Simulation summary

Compound, Symmetry, Case, Method, Result
La3C, R-3m, -, r²SCAN, "resistivity times mean free path, ρλ (in the basal plane) 14.60 10⁻¹⁶ Ω m²; resistivity times mean free path, ρλ (along c) 23.52 10⁻¹⁶ Ω m²"
fcc palladium, -, -1.5% (111) biaxial strain, rMS-RPBEl, "resistivity times mean free path, ρλ (in the basal plane) 3.874 10⁻¹⁶ Ω m²; resistivity times mean free path, ρλ (along c) 5.190 10⁻¹⁶ Ω m²; energy relative to the unstrained cell 5.541 meV/atom; mean in-plane stress, positive in tension -4.373 GPa"
BaCaZn, P4/mmm, -, PBEsol, "resistivity times mean free path, ρλ (in the basal plane) 15.11 10⁻¹⁶ Ω m²; resistivity times mean free path, ρλ (along c) 23.48 10⁻¹⁶ Ω m²; Poisson's ratio (Hill average) 0.228; longitudinal speed of sound in a polycrystal 3.142 km/s; transverse speed of sound in a polycrystal 1.865 km/s; elastic Debye temperature 189.1 K"
Y2SiSe, R-3m, -, r²SCAN, "resistivity times mean free path, ρλ (in the basal plane) 55.63 10⁻¹⁶ Ω m²; resistivity times mean free path, ρλ (along c) 72.88 10⁻¹⁶ Ω m²"
alpha-tantalum, -, "ε_[111] = +2.4%, uniaxial", PBEsol, "resistivity times mean free path, ρλ (in the basal plane) 4.177 10⁻¹⁶ Ω m²; resistivity times mean free path, ρλ (along c) 4.057 10⁻¹⁶ Ω m²; energy relative to the unstrained cell 5.681 meV/atom; uniaxial stress, positive in tension 4.428 GPa"
RhAl (rhodium aluminide), P4/mmm, lattice parameters set to AgAl values, PBEsol, "resistivity times mean free path, ρλ (in the basal plane) 10.33 10⁻¹⁶ Ω m²; resistivity times mean free path, ρλ (along c) 6.690 10⁻¹⁶ Ω m²"
CdZr2N, R-3m, lattice parameters set to MgZr2N values, PBEsol, "resistivity times mean free path, ρλ (in the basal plane) 11.62 10⁻¹⁶ Ω m²; resistivity times mean free path, ρλ (along c) 16.06 10⁻¹⁶ Ω m²"
TiRuCoP2, I-4m2, -, PBEsol, "resistivity times mean free path, ρλ (in the basal plane) 15.56 10⁻¹⁶ Ω m²; resistivity times mean free path, ρλ (along c) 8.352 10⁻¹⁶ Ω m²; Poisson's ratio (Hill average) 0.358; longitudinal speed of sound in a polycrystal 6.714 km/s; transverse speed of sound in a polycrystal 3.156 km/s; elastic Debye temperature 451.7 K"